{"formula": "H4 Li4 O1 S3", "sg": "Pm, #6", "xc": "DFT-r2SCAN", "remark": "doubtful: the cell and its end members may not have kept one structure", "excess enthalpy over a mechanical mixture of Ama2 LiOH and Ama2 LiSH [meV atom⁻¹]": 23.84}
{"formula": "Li2SOH2", "sg": "Pmn21", "xc": "RPA@r2SCAN", "excess enthalpy over a mechanical mixture of Ama2 LiOH and Ama2 LiSH [meV atom⁻¹]": 23.96}